DFT results

HfO2/SiO2/Si0.75Ge0.25(001) (channel strained to Si), Si atom (bonded to 1 H at 1.48 Å, 2 Si at 2.32 to 2.33 Å and 1 Ge at 2.38 Å; bonded to the added H; 1.6 Å into the Si0.75Ge0.25 from the Si0.75Ge0.25/SiO2 interface at the channel's upper face) at a Si vacancy with added 3 H (charge 0; spin moment 1 μB; 2.9 Å into the Si0.75Ge0.25 from the Si0.75Ge0.25/SiO2 interface at the channel's upper face) in a stack by PBEsol ΔSCF on HSE06 geometries (remark: atoms' shifts narrowly missed their lab check; one small model of the interface; the alloy is an ordered stand-in; the frozen core made Si's shifts 12% too large in test molecules) → Si 2p chemical shift due to initial-state effects, relative to the same atom in the defect-free system -0.23 eV, contribution of final-state screening to the silicon 2p XPS shift compared with the same atom without the defect 0.16 eV
bimolecular gas-phase exchange WO2Cl2 + BBr3 → WO2BrCl + BBr2Cl by ωB97X-D3(BJ) → relative entropy ΔS of the singlet TS in step 2 of 2 at 298 K and 1 bar (separated reactants as zero) -175.4 J/(mol K), zero-point energy contribution to the transition-state enthalpy relative to the separated reactants (singlet pathway, step 2 of 2) 1.0 kJ mol⁻¹
bare Ge(100), with buckled dimers (p(2×2)), surface Ge atom (bonded to H and 3 Ge; 0.5 Å below the adsorbate-free surface's top heavy atom) beside reacted H2Se (split into HSe (on Ge) and H (on Ge)), coverage 0.78 per nm² by r2SCAN on r2SCAN+rVV10 geometries (remark: other products may be lower) → ground-state partial charge on Ge from Bader analysis 0.31 e, q_Bader(Ge) with the core hole (hole charge included) 0.00 e
Os in P63/mmc, N trapped at a vacancy, N next to 3 Os, including the vacancy's formation, N taken from N2 gas by RPBE on rescaled r2SCAN geometries (remark: not checked against measurements) → solution energy E_sol excluding zero-point energy 4.51 eV, heat of solution with the ZPE correction calculated in r2SCAN 4.54 eV
PdSi in Pnma, free-standing 0.56 nm thick (100) film, 8 atomic layers, both faces Si-terminated and cut 0.97 Å above the next Pd layer by PBEsol + non-self-consistent spin-orbit coupling on rescaled r2SCAN geometries → N(EF) 0.505 states/(eV atom)
CH3 adlayer on Al-terminated NiAl(100), surface cell area 1.0 nm² by r2SCAN+rVV10//rev-vdW-DF2 (remark: not checked against measurements; a forced packing, past saturation) → adsorption energy per adsorbate averaged over the adlayer, 12.1 per square nanometre, negative if bound -1.77 eV
amorphous In-Ga-Zn oxide (In:Ga:Zn = 3:1:1), In atom (with a share of the trapped electrons; neighbours O at 2.08, 2.11 and 2.14 Å; nearest metal In at 2.76 Å; 1.56 Å from the defect) at an O vacancy with one H 3.6 Å away (charge -1; as H on metal; the missing O was bonded to 2 In and 1 Zn; the metals nearest to the vacant site are In at 1.6 Å, In at 2.1 Å, In at 2.2 Å, Zn at 2.6 Å and Zn at 3.1 Å) by r2SCAN ΔSCF (remark: not checked against measurements; a learned potential made the glass; it may ionize in a larger cell; metals trap two of the electrons, and in HSE06 such forms are almost never as stable as charge +1; without the cell's charged background, about 0.2 eV higher per unit of positive charge) → ΔEB(In 3d) with respect to the pristine-film In average -0.60 eV
a free-standing (001) film of 6 cation layers cut from β (C2/m) Ga2O3, indexed on a 12.2 × 3.0 × 5.8 Å cell, 2×1 cell, with 1 × (O replaced by 2 Cl) on each face per 37 Å² cell by r2SCAN+rVV10 (remark: not checked against measurements) → surface energy γ (mean of both faces, relative to the crystal and free HCl and H2O at 0 K) 0.79 J/m^2, energy relative to the bulk β (C2/m) phase and free HCl and H2O at 0 K 152.5 meV per cation, IE shift vs. bare film (from bulk Ev, avg. of both faces) -1.22 eV